interstitial B atom just below the stepped (211) surface of rhodium, 1.4 B atoms/nm², most stable site 2.15 to 4.3 Å deep | r2SCAN+rVV10 on rescaled rev-vdW-DF2 geometries (remark: the same calculation in rev-vdW-DF2 missed its lab check on pure metals; the slab may have a lower magnetic state) | absorption energy of B relative to BH3(g) − 3/2 H2(g) (negative = exothermic): -1.19 eV | energy relative to the adsorbed state B*: 1.04 eV
fifth transition state in the aqueous cleavage of the Si-N bond of SiF3-NHCH3 (a cluster model of SiCN) by water (helped by H3PO4), 3 further explicit waters, etchant at 1 mol/L, associative path; at this point: Si-N breaks | ωB97M-V/SMD//B3LYP-D4 | Si(central)–N(leaving) Wiberg index: 0.10 | partial charge on the central Si from IAO population analysis: 2.09 e | IAO-derived partial atomic charge on the N being displaced: -0.68 e
In_P point defect near the Al2O3/In-terminated InP(001) heterointerface, 4.7 Å into the InP from interface 2, the lower cation-terminated (001) face of InP against Al2O3, at a site bonded to 4 In | HISS (remark: one site in one model; shallow levels aren't counted; includes a wider rearrangement of the stack) | lowest-energy charge state with the Fermi level at the InP valence band edge: 4 e | lowest-energy charge state with the Fermi level at the InP CBM: -2 e
non-crystalline In–Ga–Zn oxide with [In]:[Ga]:[Zn] = 2:3:1, O atom (bonded to 1 In and 2 Ga; 2.82 Å from the defect) at an O vacancy with one H 3.4 Å away (charge -1; as H on metal; the missing O was bonded to 2 In, 1 Ga and 1 Zn; the metals nearest to the vacant site are In at 1.5 Å, In at 1.8 Å, In at 2.6 Å, In at 2.8 Å and Ga at 3.4 Å) | HSE06 on r2SCAN geometries (remark: such values missed their lab check; a learned potential made the glass; metals trap two of the electrons, and in HSE06 such forms are almost never as stable as charge +1) | C_Q(¹⁷O): 5.03 MHz
β-Si3N4(0001) with 6.0 NH2/nm² and 6.0 NH/nm², band of the rock of NH2 bonded to Si (4 modes per cell) at the reacting site after the step Mo(CO)6 → Mo(CO)5* + CO, 1.5 nm² cell | r2SCAN+rVV10 (remark: not checked against measurements; the product may have lower forms) | out-of-plane IR intensity per cell: 19 km/mol
a-GaZnO (Ga:Zn = 1:1), O atom (bonded to 2 Ga and 2 Zn; 2.14 Å from the defect) at interstitial H (charge +1; as a hydroxyl; nearest metals Zn at 2.4 Å, Zn at 2.4 Å, Zn at 2.4 Å, Zn at 2.7 Å and Ga at 2.7 Å) | HSE06 on r2SCAN geometries (remark: such values missed their lab check; a learned potential made the glass) | C_Q(¹⁷O): -3.76 MHz
AlN (10-10) surface, NH2:Al = 1:1 and H:N = 1:1 in the top layer, NH2 on Al and H on N, reaction N-AlMe2* + NH2 → N-AlMe(NH2)* + Me (ligand's substitution by a radical; following N-H* + AlMe3 → N-AlMe2* + CH4; the grafted Al is bonded to one N and one NH2 of the surface), 0.93 nm² cell | transition-state theory on ωB97M-V//r2SCAN+rVV10 (remark: not checked against measurements) | log10(rate/s⁻¹) per free site from the gas at 1 Torr, 100 °C: -9.0 | log10(rate/s⁻¹) per free site from the gas at 1 Torr, 200 °C: -6.5 | log10(rate/s⁻¹) per free site from the gas at 1 Torr, 300 °C: -4.9 | log10(rate/s⁻¹) per free site from the gas at 1 Torr, 400 °C: -3.7 | log10[k(100 °C)/s⁻¹], starting from the adsorbed state: -2.7 | log10[k(200 °C)/s⁻¹], starting from the adsorbed state: 0.5
SiHCl2 adsorbed on Ni-terminated δ-Ni2Si(100) (axes b < a < c) precovered with 22.9 Ni per nm², 1.05 nm² cell | rev-vdW-DF2 | minimum adsorbate–surface Cl–Ni distance: 2.27 Å | minimum adsorbate–surface Si–Ni distance: 2.22 Å | minimum adsorbate–surface H–Ni distance: 1.55 Å | d_max(Cl-Si) within the adsorbate: 2.33 Å | d_Si–H of the adsorbed species: 1.75 Å
Pt_Cu in a-Cu50Zr50, mean over sites | r²SCAN (remark: a learned potential made the glass) | Pt Bader charge: -2.12 e | volume enclosed by the zero-flux surfaces around Pt: 25.2 Å³ | magnetic moment of Pt: 0 μ_B | nearest-neighbor distance of Pt: 2.59 Å
diamond cubic Si (space group Fd-3m), Sb on Si's site next to Te on Si's site, net spin 1 μB at charge +2 and 0 μB at charge +1 | r²SCAN (remark: it has rearranged away from the named sites; the pair isn't bound at some charges; such values missed their lab check) | lattice relaxation energy in charge state +1, starting from the relaxed structure of charge state +2: 0.20 eV
α-cristobalite SiO2(101) with 4.9 single silanols per nm², band of the skeletal bend at C bonded to O and Ru (mixed with the skeletal bend at Ru bonded to seven C and O; antisymmetric Ru-C stretch of C bonded to O and Ru; the 2nd highest in wavenumber of 3 such; one mode per cell) at the reacting site after the step O-H* + RuCpEt(CO)2 → O-Ru(C5H5)(CO)2* + C2H6, 1.6 nm² cell | GGA-PBEsol (remark: such values missed their lab check in r2SCAN+rVV10; the product may have lower forms) | harmonic frequency: 532 1/cm
vapor-phase conversion of SiBr4 and SiH(CH3)3 into SiHBr3 and SiBr(CH3)3 by exchange of ligands | transition-state theory with Eckart tunneling on PBE0-D3(BJ)//ωB97X-D3(BJ) (remark: not checked against measurements) | log10 k at 100 °C (high-pressure limit, k in cm³ molecule⁻¹ s⁻¹): -35.0 | log10 k at 200 °C (high-pressure limit, k in cm³ molecule⁻¹ s⁻¹): -30.7 | log10 k at 300 °C (high-pressure limit, k in cm³ molecule⁻¹ s⁻¹): -27.8 | log10 k at 400 °C (high-pressure limit, k in cm³ molecule⁻¹ s⁻¹): -25.8
W (space group Pm-3n), He bound to a monovacancy, the lowest of the inequivalent W sites, He next to 14 W, including the vacancy's formation, He taken from He gas | RPBE on rescaled r2SCAN geometries (remark: not checked against measurements) | energy of solution ΔE_sol (ZPE not included): 5.40 eV | ΔE_sol (with r2SCAN ZPE correction): 5.48 eV
gaseous SnCl2, name: tin dichloride | binary-encounter-Bethe (BEB) theory on G0W0 levels//ωB97X-D3(BJ) (remark: not checked against measurements) | total electron impact ionisation cross-section at 12 eV: 0.422 Å² | total electron impact ionisation cross-section at 15 eV: 2.35 Å² | total electron impact ionisation cross-section at 20 eV: 5.32 Å² | total electron impact ionisation cross-section at 30 eV: 8.86 Å² | total electron impact ionisation cross-section at 50 eV: 11.2 Å² | total electron impact ionisation cross-section at 70 eV: 11.3 Å²
surface dissociation of OH* to H* + O* on Ru(10-15) precovered by oxygen (8.9 atoms nm⁻²), 1.35 nm² cell | optB88-vdW//rev-vdW-DF2 (remark: not checked against measurements; the layer rearranges into a higher form than its reference, and a lower one may exist; the search may have missed a lower arrangement of the layer) | ΔrE for separately adsorbed species: 0.68 eV
bare Mo(110), reacted SiH3Cl (split into SiH2 (on Mo), H (on Mo) and Cl (on Mo)), coverage 0.89 per nm² | r2SCAN on r2SCAN+rVV10 geometries (remark: other products may be lower) | work function after adsorption: 4.56 eV